DFT results

1. γ-HMnO<sub>2</sub>: r²SCAN distance from hydrogen to the closest atom in its first coordination shell 1.016 Å, longest center-to-vertex distance in the H coordination polyhedron 1.016 Å